Computed values

## tungsten carbide (P-6m2, no. 187), Na<sub>W</sub> center, element-rich limits at μ<sub>i</sub> = μ<sub>i</sub>(pure element) or where a vacancy formation energy reaches zero, other compounds neglected
RPBE on r2SCAN geometries results
remark: not checked against measurements; may not be converged with the cell's size
heat of solution of bulk sodium at the W-rich limit: 6.40 eV
heat of solution of bulk sodium at the C-rich limit: 5.99 eV

## amorphous Si<sub>36</sub>N<sub>22</sub>C<sub>28</sub>H<sub>54</sub> (SiCN:H, [H] = 39 at.%), one Kr atom, energetically preferred site in one glass model, centered 2.17 Å from the nearest atom of the unperturbed network, closest approach Kr–H at 2.80 Å
r2SCAN+rVV10 results
remark: not checked against measurements; the glass is a bond-switching model
solution energy (relative to the free gas, negative if bound): -0.13 eV
solution-energy zero-point correction ΔE<sub>ZPE</sub>: 0.01 eV

## non-crystalline Si<sub>3</sub>N<sub>4</sub>, one He atom, energetically preferred site in one glass model, centered 2.61 Å from the nearest atom of the unperturbed network, closest approach He–N at 2.63 Å
r2SCAN on r2SCAN+rVV10 geometries results
remark: not checked against measurements; a learned potential made the glass
solution energy (relative to the free gas, negative if bound): 0.17 eV

## an extra La atom in amorphous AlN, charge +1, Fermi level at mid-gap, mean over cells' lowest sites
r2SCAN+rVV10 on r2SCAN geometries results
remark: not checked against measurements; a learned potential made the glass; the glass settled further in some cells
formation energy with μ_La = E(bulk La): -0.48 eV
solution energy relative to a free La atom: -4.70 eV